orthorhombic TlMnCl3 (thallium manganese chloride) (Pnma, No. 62); Boltzmann equation in r2SCAN; r2SCAN Boltzmann-equation mean phonon linewidth relative to frequency at room temperature 19.21 %
monoclinic Ca3Ge3Zn (C2/m, No. 12); DFT-r2SCAN; density 4.19 g/cc; decomposition energy (negative if stable) 29 meV atom⁻¹; E_coh per atom 3.44 eV atom⁻¹; density of states at the Fermi energy 0.21 per eV per atom